According to DFT-r2SCAN, B substituting for Si at the Σ9 (221)[1-10] symmetric tilt grain boundary in fluorite CoSi2 (on a Si site at a distance of 3.3 Å from the grain boundary plane, 1 solute atom per 1.27 nm² of boundary) (remark: not checked against measurements) has an energy change on moving the solute from a substitutional site in bulk CoSi2 to the segregation site of -0.73 eV.